compound, symmetry, functional, formation energy [eV/atom]
orthorhombic OsPr3, Pnma, r2SCAN, -0.08
tetragonal Au5CaIn3La2Pd, I-4m2, r2SCAN, -0.71